First-principles data

crystal, space group, theory, result
Ga2SeTe3Zn, #1, r²SCAN+rVV10, electron mass 11° off the [11−1] direction 0.17 m0; electron mass 22° off the [011] direction 0.19 m0; electron mass 24° off the [1−11] direction 0.42 m0
Mo2S2Se4W, #156, r²SCAN+rVV10, electron effective mass in the ab plane 0.29 m0
Na2LaSmS4, P2/m, r2SCAN, conduction-band effective mass at 15° from the c axis 0.56 m0; me* along b 0.65 m0; me* at 15° from the (100) plane normal 0.79 m0
ordered Sb2Se1.5S1.5, #11, r²SCAN+rVV10, me* along b 0.18 m0; effective electron mass at 7° to the a direction 1.2 m0; electron effective mass at 7° from the normal to the ab plane 2.6 m0